{"compound": "amorphous InGaZnO₄ (a-InGaZnO₄)", "system": "O atom (bonded to 1 In, 1 Ga and 1 Zn; 3.90 Å from the defect) at interstitial H (charge +1; as a hydroxyl; nearest metals Zn at 2.5 Å, Ga at 2.5 Å, In at 2.6 Å, Zn at 2.6 Å and In at 2.9 Å)", "method": "r²SCAN", "remark": "such values missed their lab check; a learned potential made the glass; includes a lasting rearrangement of the glass; the sign means little, as η is near 1", "¹⁷O QCC (C_Q) [MHz]": 3.59, "quadrupole asymmetry parameter η": 0.96}
{"compound": "monolayer of GeS isostructural with SnS", "system": "at +4% strain along the armchair axis with the other axis held, in a form with no polar shift, on the polar form's lattice", "method": "DFT-LDA", "remark": "not checked against measurements", "total-energy difference E − E(polar) [meV per 4-atom cell]": 180.32}
{"compound": "cubic Y2O3", "space_group": "Ia-3", "system": "Ni on Y's site, in its lowest form at each charge", "method": "HSE", "remark": "not checked against measurements", "relaxation volume ΔV_rel of the -1 charge state, Fermi energy at the valence band edge [Å^3]": -6.7, "relaxation volume of the defect with charge -1, electron chemical potential at the CBM [Å^3]": -11.4}
{"compound": "loss of one I atom from adsorbed SiFI to the Ni/Si-terminated NiSi(111) surface, leaving SiF* and I*", "method": "harmonic transition-state theory on rev-vdW-DF2", "remark": "this method missed its lab check on barriers; the saddle has no imaginary mode on a rigid slab; the surface itself rearranges; the saddle is mainly another motion than the bond's breaking", "log10(k_rev/s⁻¹) at 300 °C, per site at unit coverages": 5.2}
{"compound": "splitting of surface-bound SiCl₂OC(CH₃)(CHC(CH₃)(O)) into surface-bound acac and SiCl₂ fragments on the RhSi(011) slab terminated by silicon (structure type MnP, cell edges b < a < c)", "system": "acac: acetylacetonate", "method": "harmonic transition-state theory on r2SCAN+rVV10//rev-vdW-DF2", "remark": "the same calculation in rev-vdW-DF2 missed its lab check on barriers; the saddle has no imaginary mode on a rigid slab", "log10 of the forward rate coefficient in s⁻¹ at 200 °C": 3.0, "log10 of the forward rate coefficient in s⁻¹ at 300 °C": 5.0, "log10 of the forward rate coefficient in s⁻¹ at 400 °C": 6.4, "log10(k_rev/s⁻¹) at 300 °C, per site at unit coverages": 8.1}
{"compound": "clean Ru(0001) surface", "system": "reaction Mo(NMe2)4 → C8H23MoN4* + H* (by C-H scission; Mo(NMe2)4 = tetrakis(dimethylamido)molybdenum), 1.01 nm² supercell, gas pressure 10 Pa", "method": "transition-state theory on r2SCAN+rVV10", "remark": "this method missed its lab check on sticking probabilities; crowded by its periodic images", "Arrhenius activation energy of the surface reaction starting from the adsorbed state at 250 °C [eV]": 0.22, "log10(ν / s⁻¹) of the reaction out of the adsorbed state at 250 °C": 13.0, "common logarithm of the forward reaction rate coefficient (per second, from the adsorbed state) at 250 °C": 10.8, "lg(k_rev/s⁻¹), T = 250 °C": 3.8, "log10 of the reactive uptake coefficient at 250 °C": 0.0}
{"compound": "c-indium oxide", "system": "phosphorus replacing oxygen (P_O), charge +1, atom: O with 1 P at 1.70 Å and 2 In at 2.21 to 2.23 Å, 1.7 Å from the defect", "method": "r2SCAN ΔSCF", "remark": "such values missed their lab check", "O 1s core-level shift relative to the perfect crystal [eV]": 1.53, "initial-state O 1s binding-energy shift with respect to the pristine crystal [eV]": 1.40, "final-state term of the O 1s CLS (referenced to the defect-free bulk) [eV]": 0.13}
{"compound": "transformation of W(O)₂(OH)(OW(O)₂(OH)) into W(O)₂(OH)(ONH₂) and W(O)₂(OH)₂ by reaction with NH₂OH under aqueous conditions", "system": "undissociated solutes at 1 mol L⁻¹ in pure water, no explicit solvent molecules", "method": "ωB97M-V/SMD//B3LYP-D4", "remark": "checked against only a few measurements", "ΔrG(25 °C) [kJ/mol]": -18.0, "electronic energy of reaction [kJ/mol]": -16.5}
{"compound": "the second transition state in the aqueous cleavage of the Si-N bond of Si(NH2)(OH)2-NHSiH3 (a cluster model of silicon nitride) by F⁻", "system": "3 further explicit waters, etchant at 1 mol/L, associative path; at this point: H transfer", "method": "ωB97M-V/SMD//B3LYP-D4", "Wiberg bond order (WBO) of the silicon–nitrogen bond to the leaving group": 0.49, "IAO net charge q(Si) of the central atom [e]": 1.83, "IAO atomic charge on the departing N atom [e]": -1.04}
{"compound": "ZrO₂ with the monoclinic P21/c structure and dual cation substitution by Lu (6.25%) and Ta (6.25%)", "system": "fully relaxed, single Zr₂₈Lu₂Ta₂O₆₄ SQS", "method": "r²SCAN", "remark": "not checked against measurements", "relative energy with respect to the ferroelectric Pca2_1 phase [meV per formula unit]": -47.2}
{"compound": "monoclinic hafnium oxide", "system": "nitrogen replacing oxygen (N_O), O site, CN = 3 (Hf), d_avg = 2.08 Å, M = 1 μB (q = +4), 0 μB (q = +3), metastable at q = +3", "method": "HSE", "remark": "it has rearranged away from the named sites; one charge is never the lowest (negative U)", "(4+/3+) defect level above the top of the valence band [eV]": 1.65, "(4+/3+) defect level below the bottom of the conduction band [eV]": 4.07}
{"compound": "SiO₂(101) surface (α-cristobalite) bearing 4.9 OH/nm² as single silanols", "system": "reaction O-Hf(C5H5)(NMe2)2* + NH2 → O-Hf(C5H5)(NMe2)(NMeCH2)* + NH3 (hydrogen abstraction by a radical; following O-H* + HfCp(NMe2)3 → O-Hf(C5H5)(NMe2)2* + HNMe2; the grafted Hf is bonded to one O of the surface), 1.63 nm² simulation cell", "method": "transition-state theory on RPBE//r2SCAN+rVV10", "remark": "not checked against measurements; depends on whether the radical takes a hydrogen bond", "base-10 logarithm of the per-site rate (s⁻¹, per free site) of barrier crossing from the gas at 1 Torr and 100 °C": 3.1, "base-10 logarithm of the per-site rate (s⁻¹, per free site) of barrier crossing from the gas at 1 Torr and 200 °C": 3.1, "base-10 logarithm of the per-site rate (s⁻¹, per free site) of barrier crossing from the gas at 1 Torr and 300 °C": 3.1, "base-10 logarithm of the per-site rate (s⁻¹, per free site) of barrier crossing from the gas at 1 Torr and 400 °C": 3.2}
{"compound": "fluorine substituting for oxygen in amorphous indium gallium zinc oxide (In:Ga:Zn = 5:1:3)", "system": "originally fourfold-coordinated O site, 1.99 Å to Zn, 2.08 Å to In, 2.12 Å to Zn, 2.19 Å to In", "method": "HISS", "remark": "a learned potential made the glass; not checked against measurements; one site in one model; may include the glass's own relaxation", "(+/−) defect level below the bottom of the conduction band [eV]": -0.61}
{"compound": "unpassivated, adsorbate-free Si(001) surface, 2×1", "system": "reaction SiH4(g) → SiH3* + H* (dissociative adsorption; SiH3 goes to the C atom and H to the Si atom) at the two atoms of one dimer (bare Si and bare C), 2.36 nm² simulation cell", "method": "transition-state theory on HSE06-D3(BJ)//r2SCAN+rVV10", "remark": "r2SCAN+rVV10 missed its lab check on barriers", "base-10 logarithm of the per-site rate (s⁻¹, per free site) of barrier crossing from the gas at 1 Torr and 600 °C": 4.5, "base-10 logarithm of the per-site rate (s⁻¹, per free site) of barrier crossing from the gas at 1 Torr and 800 °C": 4.2, "base-10 logarithm of the per-site rate (s⁻¹, per free site) of barrier crossing from the gas at 1 Torr and 1000 °C": 4.1, "log10 of the rate constant in s⁻¹ from the adsorbed state at 400 °C": 11.3, "log10 of the rate constant in s⁻¹ from the adsorbed state at 600 °C": 11.4, "log10 of the rate constant in s⁻¹ from the adsorbed state at 800 °C": 11.4}
{"compound": "carbon", "space_group": "Fd-3m, #227", "system": "bromine on a lattice site (Br_C)", "method": "DD-RSH-CAM", "emission linewidth at room temperature for hole capture by the 0 charge state [eV]": 0.53}
{"compound": "the reaction CHCHC(O)CHCHCCH* → CHCHC(O)CHCHC* + CH* on Mo(110)", "method": "r2SCAN+rVV10//rev-vdW-DF2", "remark": "not checked against measurements", "ΔE_rxn (species adsorbed separately) [eV]": -0.60}